formula, case, theory, remark, impurity segregation energy from the most stable site in the ruthenium bulk (negative if the impurity is bound) [eV]
interstitial-site S at the 70° asymmetric boundary joining (10 6̄ 4̄ 1) and (8 6̄ 2̄ 9̄) grain surfaces in Ru (hcp), "site ranked 1 of 76 from the most stable by a learned potential, 0.99 solute atoms per nm²", RPBE, not checked against measurements, -2.80